Simulation summary

crystal & system & functional & remark & result \\
\hline
Zn$_{0.67}$Mg$_{0.33}$O in the flat-layer P6_3/mmc-type hexagonal structure (planarity imposed), 8.33% of cation sites occupied by Be & 0 GPa, Zn$_{28}$Mg$_{16}$Be$_4$O$_{48}$ quasirandom supercell, single configuration & r²SCAN+rVV10 & not checked against measurements & unit-cell dimension a 3.370 angstrom; unit-cell parameter c 4.388 angstrom \\
AlN:Zn,Si (8.33 and 8.33 cat%, respectively), layered hexagonal structure with the layers fixed flat & lattice-matched in plane to wurtzite (0001), biaxially strained by -1%, one SQS supercell (Al$_{40}$Zn$_4$Si$_4$N$_{48}$) & LDA & not checked against measurements & unit-cell dimension a 3.053 angstrom; unit-cell parameter c 4.485 angstrom \\
Al$_{0.75}$Sc$_{0.25}$N in the flat-layer P6_3/mmc-type hexagonal structure (planarity imposed), 8.33% of cation sites occupied by B & lattice-matched in plane to wurtzite (0001), biaxially strained by -3%, one SQS supercell (Al$_{32}$Sc$_{12}$B$_4$N$_{48}$) & r²SCAN & not checked against measurements & unit-cell dimension a 3.114 angstrom; unit-cell parameter c 4.827 angstrom \\
TiO$_2$ anatase & (001) epilayer, biaxial strain -2%, SG I41/amd, parent anatase axes, a ≤ b & r²SCAN+rVV10 & not checked against measurements & length of lattice vector a 3.699 angstrom; b 3.699 angstrom; c-axis length 9.834 angstrom; cell volume per formula unit 33.64 Å³ \\